First-principles data

HSE06 gives Fe on Ga's site next to a vacancy of N in wurtzite GaN [P63mc] (charge +3, spin 5/2, about C3v symmetry, nucleus: Ga with 4 N at 1.91 to 2.00 Å and 1 Fe at 2.71 Å, 2.71 Å from the atom with the most spin, mean of 3 alike) (remark: the isotropic part lacks core polarization) a ⁶⁹Ga isotropic hyperfine coupling of 1.97 MHz and a b(⁶⁹Ga) (axial hf term, A∥ = a + 2b) of 0.94 MHz.